{"formula": "tetragonal CaLiGa3", "sg": "#119", "case": "-3% uniaxial strain along [100]", "xc": "OFR2", "density of states N(E) averaged over approximately EF ± 0.2 eV [states/eV per atom]": 0.358}
{"formula": "MnAu6Ag2", "sg": "C2/m", "case": "+2.4% biaxial strain in the (100) plane", "xc": "HSE06", "density of states N(E) averaged over approximately EF ± 0.2 eV [states/eV per atom]": 0.243, "DOS spin polarization near EF [%]": 4.50, "highest spin moment of any atom [μ_B]": 4.583}
{"formula": "Mn2Fe3Ga4", "sg": "P-3m1", "case": "at 12 GPa", "xc": "HSE06", "density of states N(E) averaged over approximately EF ± 0.2 eV [states/eV per atom]": 0.236, "DOS spin polarization near EF [%]": -21.70, "highest spin moment of any atom [μ_B]": 3.723}
{"formula": "211 MAX phase Ti2AlC", "case": "+4.5% biaxial strain in the (10-10) plane, other dimensions held", "xc": "HSE06", "density of states N(E) averaged over approximately EF ± 0.2 eV [states/eV per atom]": 0.244, "energy difference ΔE with respect to the unstrained lattice [meV atom⁻¹]": 59.55, "average in-plane stress (tensile positive) [GPa]": 13.78}
{"formula": "orthorhombic TiSiGe", "sg": "#38", "case": "+0.75% biaxial strain in the (010) plane", "xc": "PBEsol", "density of states N(E) averaged over approximately EF ± 0.2 eV [states/eV per atom]": 0.277, "energy difference ΔE with respect to the unstrained lattice [meV atom⁻¹]": 1.293, "average in-plane stress (tensile positive) [GPa]": 1.856}
{"formula": "tetragonal Mn2RuAuSb2", "sg": "#115", "xc": "WC", "density of states N(E) averaged over approximately EF ± 0.2 eV [states/eV per atom]": 0.499, "DOS spin polarization near EF [%]": 58.90, "highest spin moment of any atom [μ_B]": 3.592}
{"formula": "orthorhombic Ir2NiCuAl6", "sg": "#38", "xc": "vdW-DF-C09", "density of states N(E) averaged over approximately EF ± 0.2 eV [states/eV per atom]": 0.338}
{"formula": "HfFeNi6", "sg": "P4/mmm", "case": "-1% uniaxial strain along [001]", "xc": "PBEsol", "density of states N(E) averaged over approximately EF ± 0.2 eV [states/eV per atom]": 0.549, "DOS spin polarization near EF [%]": -37.00, "highest spin moment of any atom [μ_B]": 3.014, "energy difference ΔE with respect to the unstrained lattice [meV atom⁻¹]": 0.593, "uniaxial stress (tension positive) [GPa]": -1.622}
{"formula": "cubic NbRuCoGa", "sg": "#216", "case": "on the lattice of NbRuCoAl", "xc": "LAK", "density of states N(E) averaged over approximately EF ± 0.2 eV [states/eV per atom]": 0.395, "mean Fermi velocity ⟨vF⟩ [10⁵ m/s]": 3.544, "DOS spin polarization near EF [%]": 91.39, "highest spin moment of any atom [μ_B]": 1.425}
{"formula": "trigonal CuZnO2", "sg": "#156", "xc": "r2SCAN+D3(BJ)", "density of states N(E) averaged over approximately EF ± 0.2 eV [states/eV per atom]": 0.656, "mean Fermi velocity ⟨vF⟩ [10⁵ m/s]": 2.240}
{"formula": "orthorhombic MoIr2Co", "sg": "#40", "case": "+3% uniaxial strain along [100]", "xc": "TM", "density of states N(E) averaged over approximately EF ± 0.2 eV [states/eV per atom]": 0.647, "DOS spin polarization near EF [%]": 6.16, "highest spin moment of any atom [μ_B]": 1.172}
{"formula": "tetragonal CuAl6", "sg": "#139", "xc": "r2SCAN", "density of states N(E) averaged over approximately EF ± 0.2 eV [states/eV per atom]": 0.335}
{"formula": "orthorhombic Zr3GeN", "sg": "#63", "xc": "r2SCAN+D3(BJ)", "density of states N(E) averaged over approximately EF ± 0.2 eV [states/eV per atom]": 0.426}
{"formula": "tetragonal NbPt2Co", "sg": "#123", "xc": "LDA", "density of states N(E) averaged over approximately EF ± 0.2 eV [states/eV per atom]": 0.419, "mean Fermi velocity ⟨vF⟩ [10⁵ m/s]": 2.854}
{"formula": "CoAu3Ni3", "sg": "Imm2", "xc": "r2SCAN", "density of states N(E) averaged over approximately EF ± 0.2 eV [states/eV per atom]": 0.991, "DOS spin polarization near EF [%]": -65.90, "highest spin moment of any atom [μ_B]": 2.044}
{"formula": "orthorhombic MgTiPd4", "sg": "#65", "case": "on the lattice of MgTiAu4", "xc": "MS-PBEl", "density of states N(E) averaged over approximately EF ± 0.2 eV [states/eV per atom]": 0.713}